{"formula": "V_O–2H complex near the interface of a-HfO2 on a-SiO2", "case": "distance from interface 1 into the amorphous SiO2: 1.5 Å", "xc": "hybrid DFT (HSE06)", "remark": "one site in one model; the passivant doesn't stay bonded at the defect; includes a wider rearrangement of the stack; an unsure charge correction; its depth differs with its charge; this method missed its lab check", "thermodynamic transition level ε(+4/+2) relative to the valence band maximum of amorphous HfO2 [eV]": 2.51}